Simulation summary

Task: estimate the transition-state theory on rev-vdW-DF2//r2SCAN+rVV10 (no better than guessing on published processes) result for the initial uptake of tricarbonyl(1,3-cyclohexadiene)ruthenium after the inhibitor butanethiol (100 Pa; a layer with a one-molecule gap in each cell wherever it stays) on TiN(100) (bare) versus OH-terminated a-SiO2 at 4.1 per nm² (precursor gas at 10 Pa) (remark: this method missed its lab check on sticking probabilities; first steps on ideal surfaces, not a film's selectivity; one patch of a glass that a learned potential made; the limits are for a further step that takes 1 s or no time; the slab has a lower form; this approach missed its lab check on selectivity; uptake on SiO2 may be too low; uptake on TiN(100) is rough).
Answer: log₁₀ of uptake rate on TiN(100) over SiO2 (lower limit, 150 °C) -29.3, log₁₀ of uptake rate on TiN(100) over SiO2 (lower limit, 250 °C) -23.9, log₁₀ of uptake rate on TiN(100) over SiO2 (lower limit, 350 °C) -20.2, upper limit of the common logarithm of the ratio of the uptake rate on the (100) surface of TiN to that on SiO2 at 150 °C -19.9, upper limit of the common logarithm of the ratio of the uptake rate on the (100) surface of TiN to that on SiO2 at 250 °C -14.5 and upper limit of the common logarithm of the ratio of the uptake rate on the (100) surface of TiN to that on SiO2 at 350 °C -12.6